Calculated properties

HfPt2S3Se3 (P3m1) | rVV10 | lowest zone-centre optic mode frequency (negative when imaginary) 23.71 cm^-1
KCaI2Br (Cmcm) | PET-OMat-S+D3(BJ) (machine-learned potential) | Voigt–Reuss–Hill shear modulus 9.46 GPa | E_VRH 24.30 GPa | frequency of the highest optical mode at Γ in the computed cell 203.1 cm^-1 | enthalpy of mixing ΔH_mix from the Cmcm end members KCaBr3 and KCaI3 -4.064 meV/atom | Poisson's ratio (Voigt–Reuss–Hill average) 0.284 | polycrystalline longitudinal sound velocity 2.889 km s⁻¹